With r2SCAN, we obtain for amorphous Ni60Nb40 with one Ni atom replaced by W (mean over sites) (remark: not checked against measurements; a learned potential made the glass; only 1 site gave a value; sites were chosen for an easy hop of the host's atom) a binding energy to a neighboring Ni vacancy (positive = attractive) of -0.18 eV and a migration barrier into a neighboring Ni vacancy of 0.12 eV.
With PBEsol on r2SCAN geometries, we obtain for amorphous Ni50Zr50 with one Ni atom replaced by Au (mean over sites) (remark: not checked against measurements; a learned potential made the glass; only 1 site gave a value; sites were chosen for an easy hop of the host's atom) a binding energy to a neighboring Ni vacancy (positive = attractive) of -0.19 eV and a migration barrier into a neighboring Ni vacancy of 0.35 eV.